When SrCaYRuO6 [Pc, no. 7] is calculated with DFT (r2SCAN), the net moment is 0.0 μB per atom.

When CePd2Ga3 [P6/mmm] is calculated with DFT (r2SCAN), the quadrupole coupling size (Ga) is 26.3 MHz and the highest NQR line (Ga) is 13.3 MHz.